First-principles data

AlSb (space group F4̄3m), substitutional molybdenum impurity at the aluminum site (Mo_Al) by DD-RSH-CAM (remark: spin-orbit coupling matters here, and is left out; less sure for a partly filled d or f shell; a charge may not be stable) => transition level above valence band (-1/-2) 1.64 eV, transition level below conduction band (-1/-2) 0.15 eV
cubic BAs (space group F-43m), W on B's site by DD-RSH-CAM (remark: spin-orbit coupling matters here, and is left out; less sure for a partly filled d or f shell) => transition level above valence band (+1/0) 0.57 eV, transition level below conduction band (+1/0) 1.22 eV, transition level above valence band (0/-1) 1.02 eV, transition level below conduction band (0/-1) 0.77 eV
α-quartz GeO₂, substitutional zirconium impurity at the germanium site (Zr_Ge) by DD-RSH-CAM (remark: less sure for a partly filled d or f shell; a charge may not be stable; the carriers may be the host's own; the host's gap may be too wide) => transition level above valence band (+2/+1) 2.17 eV, transition level below conduction band (+2/+1) 6.50 eV
In on Mo's site in free-standing monolayer 2H-MoS2 by r2SCAN+rVV10 (remark: such values missed their lab check) => transition level above valence band (-1/-2) 2.03 eV, transition level below conduction band (-1/-2) -0.27 eV, transition level relative to the vacuum level (-1/-2) -4.13 eV
hexagonal GaN, calcium-vacancy pair (Ca_Ga–v_N), net spin 0 μB at charge +2 and 1 μB at charge +1 by HISS (remark: this method missed its lab check) => transition level above valence band (+2/+1) 1.29 eV, transition level below conduction band (+2/+1) 2.77 eV
monoclinic HfO2 (space group P21/c), Tc on Hf's site, net spin 2 μB at charge +1 and 3 μB at charge 0 by HISS (remark: this method missed its lab check) => transition level above valence band (+1/0) 2.13 eV, transition level below conduction band (+1/0) 4.44 eV
α-N₄Si₃, aluminum in an interstitial position (Alᵢ) by HSE06 (remark: a lower state may be missing; the guest may have taken a host atom's site; the host's gap may be too narrow; this method missed its lab check) => transition level above valence band (+2/+1) 2.30 eV, transition level below conduction band (+2/+1) 3.83 eV, transition level above valence band (+1/0) 3.36 eV, transition level below conduction band (+1/0) 2.77 eV, transition level above valence band (0/-1) 3.96 eV, transition level below conduction band (0/-1) 2.17 eV
4H-CSi, substitutional cadmium impurity at the carbon site (Cd_C), on the 2b site with 4 Si neighbours at a mean 1.88 Å by DD-RSH-CAM => transition level above valence band (+1/0) 2.02 eV, transition level below conduction band (+1/0) 1.32 eV, transition level above valence band (0/-1) 2.76 eV, transition level below conduction band (0/-1) 0.58 eV
hafnon (HfO₄Si), substitutional gallium impurity at the hafnium site (Ga_Hf) by HSE06 (remark: a charge may not be stable; the host's gap may be too narrow; not checked against measurements) => transition level above valence band (-1/-2) 6.32 eV, transition level below conduction band (-1/-2) 0.90 eV, transition level above valence band (-2/-3) 6.36 eV, transition level below conduction band (-2/-3) 0.86 eV
cubic O₃Y₂ (space group Ia3̄), silver in an interstitial position (Agᵢ) by HSE06 (remark: a lower state may be missing; the carriers may be the host's own; less sure for a partly filled d or f shell; the host's gap may be too narrow; this method missed its lab check) => transition level above valence band (+2/+1) 0.86 eV, transition level below conduction band (+2/+1) 4.79 eV
cubic AlAs, carbon-oxygen pair (C_As–O_As), in its lowest form at each charge by r2SCAN (remark: the pair may not be bound; not checked against measurements) => transition level above valence band (0/-2) 1.59 eV, pressure coefficient of the transition level's height above the valence band (0/-2) -11 meV/GPa, pressure coefficient of the transition level's depth below the conduction band (0/-2) -8 meV/GPa
h-BN (space group P63/mmc), Ir on B's site by r2SCAN+rVV10 with HSE06 band edges (remark: spin-orbit coupling matters here, and is left out; less sure for a partly filled d or f shell; the host's gap may be too narrow) => transition level above valence band (+1/0) 1.59 eV, transition level below conduction band (+1/0) 3.93 eV, transition level above valence band (0/-1) 3.80 eV, transition level below conduction band (0/-1) 1.72 eV
monoclinic Ga₂O₃, substitutional carbon impurity at the oxygen site (C_O), on the O site with 3 Ga neighbours at a mean 1.91 Å, net spin 1 μB at charge +3 and 0 μB at charge +2, in a metastable form at charge +2 by DD-r2SCAN (remark: it has rearranged away from the named sites; one charge is never the lowest (negative U)) => transition level above valence band (+3/+2) 3.35 eV, transition level below conduction band (+3/+2) 2.19 eV
vacancy of Sn beside a vacancy of S in free-standing monolayer 1T-SnS2 by r2SCAN+rVV10 (remark: one charge is never the lowest in HSE06 (negative U); such values missed their lab check) => transition level above valence band (0/-1) 2.11 eV, transition level below conduction band (0/-1) -0.15 eV, transition level relative to the vacuum level (0/-1) -5.01 eV
H_Se substitutional impurity in unsupported 2D penta-PdSe₂ by r2SCAN+rVV10 + spin-orbit coupling (remark: such values missed their lab check) => transition level above valence band (+1/0) 0.46 eV, transition level below conduction band (+1/0) 1.14 eV, transition level relative to the vacuum level (+1/0) -5.15 eV, transition level above valence band (0/-1) 0.83 eV, transition level below conduction band (0/-1) 0.78 eV, transition level relative to the vacuum level (0/-1) -4.78 eV
Ge on S's site in free-standing monolayer 1T-HfS2 by r2SCAN+rVV10 (remark: depends on the cell's size; such values missed their lab check) => transition level above valence band (+1/0) 1.18 eV, transition level below conduction band (+1/0) 0.44 eV, transition level relative to the vacuum level (+1/0) -5.53 eV
monoclinic As2Se3 (space group P21/c), interstitial Ta by DD-RSH-CAM (remark: a lower state may be missing; spin-orbit coupling matters here, and is left out; less sure for a partly filled d or f shell; this method missed its lab check) => transition level above valence band (+4/+3) 0.33 eV, transition level below conduction band (+4/+3) 1.86 eV, transition level above valence band (+3/+1) 0.41 eV, transition level below conduction band (+3/+1) 1.77 eV, transition level above valence band (+1/-1) 1.29 eV, transition level below conduction band (+1/-1) 0.89 eV
tetragonal O₃PbTi (space group P4mm), substitutional chlorine impurity at the oxygen site (Cl_O), on the 1b site with 1 Ti neighbours at a mean 1.76 Å by r2SCAN with HSE06 band edges + a polaron self-interaction correction (remark: the host's gap is unsure; this method missed its lab check) => transition level above valence band (+1/0) 2.58 eV, transition level below conduction band (+1/0) 0.48 eV
monoclinic ZrO2 (space group P21/c), interstitial Ru by DD-RSH-CAM (remark: a lower state may be missing; less sure for a partly filled d or f shell; an unsure finite-size correction; the carriers may be the host's own; a charge may not be stable; this method missed its lab check) => transition level above valence band (+5/+4) 0.77 eV, transition level below conduction band (+5/+4) 5.51 eV
α-quartz SiO2 (space group P3221), C on O's site next to interstitial H, net spin 1 μB at charge 0 and 0 μB at charge -1 by r2SCAN (remark: this method missed its lab check) => transition level above valence band (0/-1) 4.32 eV, transition level below conduction band (0/-1) 2.29 eV
rutile O₂Sn, substitutional carbon impurity at the oxygen site (C_O) by HSE06 (remark: the host's gap may be too narrow) => transition level above valence band (+4/+3) 2.05 eV, transition level below conduction band (+4/+3) 0.81 eV
CaF₂ (space group Fm3̄m), substitutional aluminum impurity at the calcium site (Al_Ca) by G0W0@r2SCAN + r2SCAN relaxation energies (remark: the host's gap may be too narrow; not converged with the cell's size; not checked against measurements) => transition level above valence band (+1/-1) 9.45 eV
sapphire (Al₂O₃), substitutional phosphorus impurity at the oxygen site (P_O) by G0W0@r2SCAN + r2SCAN relaxation energies (remark: an unsure finite-size correction; the host's gap may be too narrow; not converged with the cell's size; not checked against measurements) => transition level above valence band (+5/+4) 2.87 eV, transition level above valence band (+4/+3) 3.62 eV, transition level above valence band (+3/+1) 4.12 eV
rhombohedral FOY, substitutional sulfur impurity at the fluorine site (S_F) by G0W0@r2SCAN + r2SCAN relaxation energies (remark: an unsure finite-size correction; the host's gap may be too narrow; not converged with the cell's size; not checked against measurements) => transition level above valence band (+5/+1) 2.24 eV